DFT results

[WC] CoPd (No. 221): magnetic moment per atom = 1.11 μB/atom [experimental value: CoPd (phase not stated): saturation moment per atom = 1.16 μB]
[HISS] UBi2 (No. 129) (remark: not the ground state): magnetic moment per atom = 1.00 μB/atom
[r²SCAN+SOC] U2NiAgSn2 (P-6m2): magnetic moment per atom = 0.96 μB/atom
[DFT-r2SCAN] VMnCoPt (No. 47) (remark: doubtful): magnetic moment per atom = 0.70 μB/atom
[WC] Cu2MnSiS3Se (No. 8): magnetic moment per atom = 0.62 μB/atom
[DFT (LDA)] Ti2CoPt2CuAl2 (No. 115) (remark: not the ground state): magnetic moment per atom = 0.18 μB/atom
[SOGGA11] Mn5ZnGa4 (No. 123), (001)-plane biaxial strain: +2.4%: magnetic moment per atom = 1.17 μB/atom
[PBEsol+SOC] HfFe4Al (No. 216), moments aligned ↑↑↓↓: magnetic moment per atom = 0.00 μB/atom